DFT results

CdSiP₂ chalcopyrite, biaxially strained by -1% in the (100) plane; optB88-vdW; computed energy band gap: 1.39 eV; vs experimental value: unstrained CdSiP2 (chalcopyrite, I-42d): band gap 2.1 eV (77 K, pseudodirect)
Au1 Cu4 Hf1 (F-43m, #216), lattice fixed to that of HfNi₄Au; GGA-PBEsol; computed energy band gap: 0.00 eV
Bi2 Cs1 Li4 Rb1 (Pmm2, #25); sX-LDA; computed energy band gap: 0.38 eV
Sn4Zn2S3Se3 (P3m1), on the lattice of Hg4Zn2S3Se3; HSE06; computed energy band gap: 0.00 eV
F1 Ir1 S1 (P3m1, #156), under an applied pressure of 6 GPa; HSE06+D3; computed energy band gap: 2.05 eV
As1 B3 P1 Sb1 (Cm, #8); CAM-B3LYP; computed energy band gap: 4.30 eV
ordered Sc₂Se₁.₇₅S₁.₂₅ (C2, #5); HSE06; computed energy band gap: 1.59 eV
LiTiRuAs (F-43m); AM05; computed energy band gap: 0.90 eV
Ca2 Pt3 Sb1 (R-3m, #166); HISS+SOC; computed energy band gap: 0.00 eV
C2 Si1 Zr1 (P3m1, #156), under biaxial strain of +2.4% in the (0001) plane, other dimensions fixed; GW (G0W0@r2SCAN); computed energy band gap: 1.47 eV
Au8 Sc1 Ta1 (P4/m, #83); HSE06; computed energy band gap: 0.00 eV
Pd5 Sn7 (I4mm, #107), -1.5% strain applied along the [100] axis; HSE06; computed energy band gap: 0.00 eV
LaAgPt2Al2 (Cccm); mBEEF; computed energy band gap: 0.00 eV
Ge2 Ir1 Sr1 (R-3m, #166), biaxially strained by +0.75% in the (0001) plane; HSE12s; computed energy band gap: 0.00 eV
B1 Ga2 In1 P4 (Pm, #6), lattice fixed to that of InGa₂BAs₄; HSE06; computed energy band gap: 0.91 eV
Au2 K1 Rb1 S1 Se1 (Amm2, #38), biaxially strained by -0.5% in the (001) plane; HSE06; computed energy band gap: 2.83 eV
Al1 N1 (P4₂/mnm, #136), under an applied pressure of 3 GPa; DD-RSH-CAM; computed energy band gap: 6.15 eV; vs experimental value: Al1 N1 (wurtzite, P63mc) at ambient pressure: band gap 6.2 eV (298 K)
Ba1 Ca2 Ge2 Sr1 (Pmn2₁, #31), lattice fixed to that of BaSrCa₂Sn₂; TPSS; computed energy band gap: 0.45 eV
Au2 Cu1 Ni1 Sn2 (Immm, #71), +0.75% strain applied along the [001] axis; GGA-PBEsol; computed energy band gap: 0.00 eV
In2GeS (I-42d); HISS+SOC; computed energy band gap: 1.00 eV
SiSn (R-3m), -0.5% uniaxial strain along [0001]; LAK; computed energy band gap: 0.00 eV
As1 Sb3 (R-3m, #166); optB86b-vdW; computed energy band gap: 0.00 eV
Cd5 S2 Se2 Te1 (R3m, #160); LDA; computed energy band gap: 0.00 eV
Ge2 Pb1 Sn1 (P3m1, #156); revTPSS; computed energy band gap: 0.00 eV
Mo1 S2 (P6₃mc, #186); HSE06; computed energy band gap: 0.00 eV
Ba3 Cu2 Mg2 P4 (P-3m1, #164); PBEsol+SOC; computed energy band gap: 0.00 eV
B1 C1 K1 (P6₃/mmc, #194); LDA; computed energy band gap: 0.00 eV
ordered Ga₀.₂Al₀.₈N (Immm, #71); HSE06; computed energy band gap: 4.54 eV
AgHg2InTe4 (I-42m); HSE06; computed energy band gap: 0.44 eV
α-cristobalite SiO₂ (P4₁2₁2, #92); r2SCAN-L; computed energy band gap: 5.99 eV; vs experimental value: SiO2 (phase not stated): band gap 9.0 eV (300 K)
As1 Cl1 F4 Fr2 O1 (I4mm, #107); HSE06; computed energy band gap: 4.42 eV
NbWO5 (Amm2), on the lattice of RuWO5; HSE06; computed energy band gap: 0.00 eV